B substituting for Si at the coincidence interface of C54 TiSi2(001) with Ti-terminated TiN(111), 1 solute atom/1.38 nm², supercell matching 7:19 surface cells, rotation θ = 4.2°, ε(TiN) = -3.1%, -3.6%, with a < b < c
functional: r2SCAN
remark: this method missed its lab check; an idealized interface, with no sites tried inside the TiN; the host has moments that may be an artifact; the interface was relaxed in a higher electronic state; the conductor would break within itself first
effect of solute on work of separation, per solute atom, Rice-Wang (positive = cohesion-enhancing, negative = embrittling), TiSi2-side fracture surface carrying the solute: -0.77 eV
change in interfacial work of separation ΔW_sep per area, solute on the TiSi2 side after fracture: -0.09 J/m^2

interstitial C at the Σ5 (310)[001] symmetric tilt grain boundary in θ-CuAl2, Γ = 1/0.91 atoms/nm²
functional: r2SCAN
remark: not checked against measurements
change in Griffith work of interfacial separation per solute atom (Rice-Wang, negative if embrittling), solute at the energetically preferred site on either fracture surface: -0.35 eV
change in work of separation per area, solute in the most favourable surface site on either side of the fracture: -0.06 J/m^2
E_seg^FS (interstitial in bulk CuAl2 → lowest-energy site on either fracture surface, negative = bound): -0.64 eV

P at the Cu/SiO2 coincidence phase boundary, (111) plane of Cu against the O-terminated (0001) plane of α-quartz SiO2, area per solute 0.66 nm², supercell with 4:1 surface cells, rotation angle 0°, in-plane strains in SiO2 of 2.8% and 2.8%
functional: RPBE
remark: the same calculation in r2SCAN missed its lab check; an idealized interface, with no sites tried inside the SiO2; the conductor would break within itself first; the bare oxygen-rich face may have a lower form
free-surface minus interface segregation energy per solute atom (Rice-Wang, negative = embrittling), with the solute on the Cu fracture surface: -0.28 eV

As on the Si site at the (114)[1-10] symmetric tilt grain boundary in C11b WSi2, Γ = 1/0.82 atoms/nm²
functional: PBEsol
remark: not checked against measurements
Rice-Wang change in work of separation per solute atom, solute left in its as-cleaved position (negative if embrittling): -0.28 eV

molybdenum at the Σ5 (310)[001] symmetric tilt grain boundary in fcc copper, Γ = 1/0.81 atoms/nm²
functional: r2SCAN
remark: only its sign was checked against measurements
Rice-Wang change in work of separation per solute atom, solute left in its as-cleaved position (negative if embrittling): 1.15 eV
W_sep(segregated) − W_sep(clean), as-cleaved solute position: 0.23 J/m^2

interstitial H atom at the Σ5 (210)[001] symmetric tilt boundary of L1₂ Al3Sc, Γ = 1/1.12 atoms/nm²
functional: PBEsol
remark: not checked against measurements
Rice-Wang change in work of separation per solute atom, solute left in its as-cleaved position (negative if embrittling): -0.46 eV

W at the Mo(110)/β-Si3N4(0001) coincidence interface, area per solute 1.05 nm², supercell with 15:2 surface cells, rotation angle 19.5°, in-plane strains in Si3N4 of 3.6% and 1.5%
functional: PBEsol
remark: the same calculation in r2SCAN missed its lab check; an idealized interface, with no sites tried inside the Si3N4
free-surface minus interface segregation energy per solute atom (Rice-Wang, negative = embrittling), with the solute on the Mo fracture surface: 0.03 eV

Cl substituting for Ti at the coincidence interface of C54 TiSi2(001) with two sheets of graphene, one solute atom per 0.59 nm², matched at 1:4 surface cells, rotated by 0.1°, graphene strained by -2.8% and -3.4%, with a the shortest axis and c the longest
functional: r2SCAN+rVV10
remark: the same calculation in r2SCAN missed its lab check; an idealized interface, with no sites tried inside the graphene; a lower, rearranged form isn't counted
effect of solute on work of separation, per solute atom, Rice-Wang (positive = cohesion-enhancing, negative = embrittling), TiSi2-side fracture surface carrying the solute: -1.48 eV
change in interfacial work of separation ΔW_sep per area, solute on the TiSi2 side after fracture: -0.40 J/m^2

H at the coincidence interface of Cu(111) with Ti(0001), one solute atom per 0.66 nm², matched at 4:3 surface cells, rotated by 30°, Ti strained by -0.6% and -0.6%
functional: RPBE
remark: the same calculation in r2SCAN missed its lab check; an idealized interface, with no sites tried inside the Ti; the conductor would break within itself first
free-surface minus interface segregation energy per solute atom (Rice-Wang, negative = embrittling), with the solute on the Cu fracture surface: 0.23 eV

H segregated at the Σ7 (21-30)[0001] symmetric tilt grain boundary in hcp Ru, Γ = 1/0.61 atoms/nm²
functional: RPBE
remark: only its sign in r2SCAN was checked against measurements; the host has moments that may be an artifact
change in Griffith work of interfacial separation per solute atom (Rice-Wang, negative if embrittling), solute at the energetically preferred site on either fracture surface: -0.58 eV

S substituting for Co at the CoAl(110)/Si-terminated 3C-SiC(111) coincidence interface, area per solute 0.90 nm², supercell with 8:11 surface cells, rotation angle 12.4°, in-plane strains in SiC of 3.1% and -3.3%
functional: PBEsol
remark: the same calculation in r2SCAN missed its lab check; an idealized interface, with no sites tried inside the SiC; the host has moments that may be an artifact; the interface was relaxed in a higher electronic state
effect of solute on work of separation, per solute atom, Rice-Wang (positive = cohesion-enhancing, negative = embrittling), CoAl-side fracture surface carrying the solute: -1.61 eV

P substituting for Ir at the Σ3 (111)[1-10] symmetric tilt grain boundary in CsCl-type IrAl, one solute atom per 0.62 nm²
functional: RPBE
remark: not checked against measurements; the fracture surfaces are metastable
Rice-Wang change in work of separation per solute atom, solute left in its as-cleaved position (negative if embrittling): -2.10 eV